formula & space group & system & method & remark & substitution energy E_sub [eV] \\
\hline
MgZn3W4O16 & P2 & Se substituting for O (site 8 of 8), 1 in 32 & TM & doubtful: it includes the strain energy of another functional's geometry & 4.63 \\
hexagonal Mn2Ni3Si & P63/mmc, No. 194 & Cu on the Si site (Cu_Si), sublattice concentration 1/6 & MACE-MPA-0 (machine-learned potential) & - & 1.91 \\